At the optB88-vdW level, a Mn-on-Li substitution (Mn_Li) in alpha-LiFeO2-type InLiO2 (1 of 8 replaced) (remark: doubtful: the moment doesn't fit the electron count, so bands are partly filled on this k-mesh) shows a net spin moment of the cell of 4.982 μB and a largest spin moment on one atom of 4.529 μB.